First-principles data

formula	case	method	local moment μ_Si (within atomic spheres, t = 77.07 fs) [Bohr magnetons]	local moment μ_Si (within atomic spheres, t = 102.76 fs) [Bohr magnetons]	local moment μ_Si (within atomic spheres, t = 135.76 fs) [Bohr magnetons]
bare NiSi(010), in the setting Pnma, whose b is the shortest axis	recoil ejection of Si from the surface, kick along the outward normal to the Si atom, which has 4 Si-Ni and 1 Si-Si bonds to the surface and lies 0.01 Å below the highest atom, 1.13 nm² cell at 0 K, one trajectory after a recoil of 7.208 eV	r2SCAN molecular dynamics	0.54	0.54	0.56